First-principles data

With HSE06, we obtain for the YCoSi(100) surface (P4/nmm) (film 5.9 angstroms in thickness) a theoretical E<sub>g</sub> of 0.0 eV. With MACE-MPA-0 (machine-learned potential), we obtain for V<sub>2</sub>NiCu (P4/mmm) a V/N of 12 Å³ per atom. With LDA, we obtain for V<sub>Bi</sub><sup>0</sup> in CoCuSnBi (P3m1) (simulation box of 36 atoms) a mean density of states in a window of roughly ±0.4 eV centred on E<sub>F</sub> of 0.724 states/eV per atom. Calculations on Ir<sub>Si</sub><sup>0</sup> in Ir<sub>3</sub>NiSi<sub>2</sub> (P-4m2) (24-atom cell, chemical potentials of the pure elements) with MACE-MPA-0 (machine-learned potential) yield a formation enthalpy of 3.6 eV. With PBEsol, we obtain for Nb<sub>2</sub>Mo<sub>3</sub>N<sub>5</sub> (P-6m2) a mean density of states in a window of roughly ±0.4 eV centred on E<sub>F</sub> of 0.435 states/eV per atom. With HSE06, we obtain for Ni substituting for Cr in WCrMn4 (F-43m) (1 in 4) (remark: doubtful: it includes the strain energy of another functional's geometry) a substitution energy E<sub>sub</sub> of -1.6 eV. With PBEsol, we obtain for a (100) film of ScGeTe (about 10 Å thick (on the ordered crystal's own axes), with S for the outermost Te) a mean density of states in a window of roughly ±0.2 eV centred on E<sub>F</sub> of 0.330 states/eV per atom. With PBEsol, we obtain for V<sub>Ni</sub><sup>0</sup> (site 2 of 2) in LiNiF<sub>3</sub> (R-3) (simulation box of 40 atoms) (remark: doubtful) a total magnetization of the cell of 0.128 μ_B and a largest on-site spin moment of 1.626 μ_B. Calculations on Zn<sub>Si</sub> in stishovite (silicon(IV) oxide) (on 1 of 8 sublattice sites) with HSE06 (remark: doubtful: it includes the strain energy of another functional's geometry) yield a substitution energy E<sub>sub</sub> of 9.8 eV. Calculations on TaSn<sub>2</sub>S<sub>3</sub>Se<sub>3</sub> (P3m1) with r²SCAN+D3(BJ) yield a lattice constant a of 3.640 Å and a c-axis length of 18.25 Å. Calculations on V<sub>As</sub><sup>0</sup> (site 3 of 3) in La<sub>2</sub>MnPt<sub>3</sub>As<sub>4</sub> (P-4m2) (simulation box of 30 atoms) with r2SCAN (remark: not the ground state) yield a mean density of states in a window of roughly ±0.4 eV centred on E<sub>F</sub> of 0.368 states/eV per atom, a spin polarization around the Fermi energy of -4.56 %, a total magnetization of the cell of 13.22 μ_B and a largest on-site spin moment of 4.188 μ_B. With LDA, we obtain for the TiTa(100) surface (P4/nmm) (film 8.2 angstroms in thickness) (remark: doubtful: it includes the strain energy of another functional's geometry) a specific surface energy of 2.2 J/m². Calculations on the MgSc<sub>2</sub>MnO<sub>6</sub>(11-20) surface (R-3) (film 7.9 angstroms in thickness) with PBEsol yield an E<sub>vac</sub> − E<sub>CBM</sub> of 4.4 eV. With r2SCAN, we obtain for Ge<sub>C</sub> (2-fold site) in CsC<sub>2</sub>N<sub>5</sub> (C2/c) (on 1 of 8 sublattice sites) a substitution energy E<sub>sub</sub> of 3.5 eV. Calculations on the Co<sub>3</sub>Cu(11-20) surface (R-3m) (film 6.1 angstroms in thickness) with HISS (remark: doubtful: the cells may be in different spin or electronic states, so their differences needn't come from the stated change) yield a net magnetic moment μ of 1.5 Bohr magnetons per atom. With PBEsol, we obtain for the Pt<sub>4</sub>PdAu(101) surface (P4/mmm) (film 10.8 angstroms in thickness) a mean density of states in a window of roughly ±0.2 eV centred on E<sub>F</sub> of 1.519 states/eV per atom.